Computed values

| compound | symmetry | functional | remark | net magnetic moment μ [Bohr magnetons per atom] |
|---|---|---|---|---|
| Cu4 Ge4 Nd3 | Immm | r²SCAN | 4f moments left out | 0.00 |